Simulation summary

Within r2SCAN on HSE06 geometries, a substitutional Cu impurity at the Ti site in rutile (TiO2) (charge -2, spin 1/2, about C2h symmetry, nucleus: Ti with 6 O at 1.85 to 2.12 Å, 3.44 Å from the atom with the most spin, mean of 2 alike) (remark: hardly checked against measurements for such a metal; in a test radical the isotropic part was over 25% off the all-electron value) is found to have a ⁴⁷Ti isotropic hyperfine coupling constant of -1.53 MHz and a ⁴⁷Ti anisotropic hyperfine coupling b (A∥ = a + 2b) of -0.39 MHz.